Calculated properties

compound & space group & system & theory & remark & result \\
\hline
Hf$_3$Ru$_3$As$_2$P & #189 & - & r²SCAN & - & energy of formation -0.97 eV per atom \\
Ba3Pd2 & P-3m1 & - & r2SCAN, for the best-conducting or the mean polarisation & above a zero of ε1 at 1.10 eV that is too damped to count & energy of the lowest plasmon for the best-conducting or the mean polarisation 6.21 eV \\
Y$_2$MoO$_6$ & #68 & - & HSE06 & - & calculated least direct gap 4.09 eV; density 5.30 g/cm³; energy above competing phases 19 meV/atom \\
(112) Mg$_6$In$_2$N surface & #123 & - & r²SCAN & - & work function 3.89 eV \\
(10$\bar{1}$0) ReRuOsB$_6$ surface & #164 & - & r²SCAN & - & surface energy 2.80 J/m² \\
In$_4$Se & #87 & - & r2SCAN+rVV10 & - & plasma frequency along a 5.74 eV; plasma frequency along b 5.74 eV; plasma frequency along c 7.04 eV; highest plasma frequency of any direction 7.04 eV \\
Nd$_9$Th & #83 & - & linear response in r2SCAN & - & electron-phonon coupling λ 1.07 \\
Be6Si4CO12 & I-43m & - & r²SCAN & - & net moment 0.00 μB per atom \\
CdBe$_4$Te$_5$ & #115 & - & r2SCAN+rVV10 & - & volume 24.6 Å³ per atom \\
monoclinic yttrium oxide & - & - & r²SCAN & - & net moment 0.00 μB per atom \\
Sb$_2$Se & #164 & - & r2SCAN+D4 & - & density 6.10 g/cm³; energy above competing phases 22 meV/atom; states at Fermi level 0.04 per eV per atom \\
WRuB$_4$ & #51 & - & Meep, on r2SCAN & - & wire-grid extinction ratio at 248 nm 39.0 dB; wire-grid transmittance at 248 nm 42 % \\
V$_2$Mo$_2$O$_{11}$ & #31 & - & r2SCAN+U & - & net moment 0.00 μB per atom \\
V$_2$Be$_5$B$_4$ & #69 & - & GGA-PBEsol & - & energy of formation -0.17 eV per atom \\
(110) Te$_3$Se surface & #12 & - & r2SCAN+rVV10 & - & work function 4.89 eV \\
Bi2CdTe4 & R-3m & temperature: 600, bands: hse06, doping: 19 & Boltzmann transport with scattering in proportion to the density of states (r2SCAN's bands fitted to HSE06's, with spin-orbit coupling) & - & Seebeck coefficient with 10¹⁹ electrons per cm³ at 600 K, with scattering in proportion to the density of states -81 μV/K; Seebeck coefficient with 10¹⁹ holes per cm³ at 600 K, with scattering in proportion to the density of states -29 μV/K \\